DFT results

amorphous SiO₂ surface with 4.1 OH nm⁻², etch step (*O)2Si(OH)2 + HF(g) → (*O)2SiF(OH) + H2O(g) (HF replacing OH), at a site where one Si atom starts bonded to O at 1.60, O at 1.63, O at 1.64, O at 1.64 Å, 1.45 nm² cell by ωB97M-V//r2SCAN+rVV10 (remark: r2SCAN+rVV10 missed its lab check on barriers; one patch of a glass that a learned potential made; one site of one small amorphous model; the surface is metastable, as it has a lower form) -> activation barrier (from the adsorbed state) 0.89 eV, transition-state energy (relative to the separated reactants) 0.35 eV, reverse barrier (from the adsorbed products) 0.75 eV
otherwise H-passivated Si(110) surface, reaction SiHCl3(g) → SiCl3* + H* (dissociative adsorption) at two bonded surface atoms (bare Si and bare Si), 1.25 nm² cell by RPBE//r2SCAN+rVV10 (remark: r2SCAN+rVV10 missed its lab check on barriers) -> activation barrier (from the adsorbed state) 0.68 eV, transition-state energy (relative to the separated reactants) 0.97 eV, reverse barrier 2.27 eV, overall barrier (largest rise from any state to a later one) 0.97 eV